Calculated properties

We ran r2SCAN on the (11-21) surface of NbIrSi (space group P-62m) and found that its surface energy is 2.12 J/m².
We ran r2SCAN+rVV10 on BaMo6Te3S3 (space group P-6) and found that its formation energy is -0.75 eV per atom.
When Hf5ZrN5 (space group C2/m) is calculated with r2SCANh, the net magnetic moment is 0.00 μB per atom.
We ran r2SCAN+rVV10 on ZnGa2GeN4 (space group I-42m) and found that its density is 6.12 g/cm³, its energy above competing phases is 5 meV/atom and its cohesive energy is 4.40 eV/atom.